compound & symmetry & method & remark & mixing energy relative to YbNi$_{2}$Si$_{2}$ and YbCo$_{2}$Si$_{2}$ in the I4/mmm structure [meV per atom] \\
\hline
YbCoNiSi$_{2}$ & F222 & MACE-MPA-0 (machine-learned potential) & - & 0.616 \\
Yb$_{2}$Co$_{3}$NiSi$_{4}$ & C222 & HSEsol & doubtful: it includes the strain energy of another functional's geometry & 4.517 \\